{"compound": "a-In–Ga–Zn–O with cation ratio In:Ga:Zn = 1:1:4", "system": "Zn atom (bonded to 4 O; 2.73 Å from the defect) at interstitial H (charge +1; as a hydroxyl; nearest metals Zn at 2.5 Å, Zn at 2.5 Å, Zn at 2.6 Å, Zn at 2.7 Å and Ga at 3.2 Å)", "method": "r2SCAN", "remark": "not checked against measurements; a learned potential made the glass; without the cell's charged background, about 0.2 eV higher per unit of positive charge; with the core hole its sign may differ", "initial-state contribution to the Zn 1s binding energy shift from the average over Zn atoms in the defect-free film [eV]": 0.03, "Zn 1s binding energy shift without final-state effects, relative to the same atom in the absence of the defect [eV]": 0.12}
{"compound": "the reaction CH3CH* → CH2CH* + H* on Si-terminated hexagonal MoSi2(10-11)", "method": "RPBE//rev-vdW-DF2", "intrinsic activation energy of the surface step, from the adsorbed reactant [eV]": 1.21}
{"compound": "α-cristobalite SiO2(101) with 4.9 F per nm²", "system": "reaction Si* + F* + Hhfac(g) → Si(hfac)* + HF(g) at a top Si atom (originally bonded to 3 O and 1 F), 1.63 nm² cell", "method": "r2SCAN+rVV10", "remark": "not checked against measurements", "energy of reaction for ligand uptake [eV]": 0.64}
{"compound": "Sn₂Ni₂La", "space_group": "P4/nmm", "system": "r2SCAN structure", "method": "r2SCAN", "average Fermi velocity [×10⁵ m/s]": 5.04}